OH/H-terminated Si0.5Ge0.5(100) (Si-OH and Ge-H on every dimer, alternating from side to side along the row), full inhibitor layer of (dimethylamino)trimethylsilane (bound by SiMe3(NMe2) + H* → SiC3H9* + C2H7N), 1.22 nm² cell, 3.3 molecules per nm² by r2SCAN+rVV10 → average length of the Si–O bonds anchoring the molecules to the surface 1.66 angstrom, mean charge of a molecule's largest adsorbed fragment from Bader analysis 0.84 e, inhibitor-induced change in the dipole moment of the cell, relative to the uninhibited surface, positive if its positive end points away from the surface 0.24 e Å